{"formula": "MgCd2ZnTe4", "sg": "P3m1", "xc": "PBEsol", "density [g/cm³]": 5.282, "mean distance to the nearest neighbour [Å]": 2.736, "lattice constant a [Å]": 4.495, "lattice constant c [Å]": 14.82, "mean distance from the Te site to its 4 nearest neighbours [Å]": 2.763}
{"formula": "boron monophosphide (BP)", "sg": "Fmm2", "experiment": "BP (cubic, F-43m): density 2.9 g/cm³ (298 K)", "xc": "rev-vdW-DF2", "density [g/cm³]": 2.118, "mean distance to the nearest neighbour [Å]": 1.852, "lattice constant a [Å]": 3.214, "lattice constant c [Å]": 5.552, "mean distance from the P site to its 3 nearest neighbours [Å]": 1.853}